First-principles data

When a Zn atom (bonded to 4 O; 3.48 Å from the defect) at an O vacancy holding one H (charge -1; as H on metal; the missing O was bonded to 1 In, 1 Ga and 2 Zn; nearest metals Zn at 1.6 Å, Zn at 1.9 Å, Ga at 2.2 Å, In at 2.6 Å and Ga at 3.0 Å) in non-crystalline InGaZnO₄ formed by cooling at 3 kelvin per picosecond is calculated with r2SCAN (remark: such values missed their lab check; a learned potential made the glass; metals trap two of the electrons, and in HSE06 such forms are almost never as stable as charge +1), the ⁶⁷Zn quadrupolar coupling constant C_Q is 24.0 MHz and the electric field gradient asymmetry parameter is 0.15.
We ran r2SCAN on a Zn atom (bonded to 4 O; 3.95 Å from the defect) at interstitial H (charge -1; as H on metal; nearest metals Zn at 1.7 Å, In at 1.9 Å, Zn at 2.5 Å, In at 2.9 Å and Zn at 3.2 Å) in amorphous In-Ga-Zn-O (In:Ga:Zn = 1:1:4) (remark: such values missed their lab check; a learned potential made the glass; usually not the lowest form at this charge) and found that its ⁶⁷Zn quadrupolar coupling constant C_Q is 22.6 MHz and its electric field gradient asymmetry parameter is 0.23.